Calculated properties

* SrCaH4 (space group Pmn21), (100) surface, 5.6 Å film: PBE ionization potential 4.43 eV
* niobium monoxide (NbO) (space group Pm-3m), Bi_Nb, sublattice concentration 1/12: PBEsol density of states within about 0.4 eV of the Fermi energy 0.393 states/eV per atom
* (110)-oriented zinc-blende mercury selenide surface, 13.0 Å slab: SCAN (remark: doubtful: it includes the strain energy of another functional's geometry) surface energy γ 0.16 J m-2
* SnGe3 (space group P-3m1), (10-10) surface, 14.4 Å film, hydrogen-capped: PBE0+D3(BJ)-ATM calculated direct gap E_g,dir 1.409 eV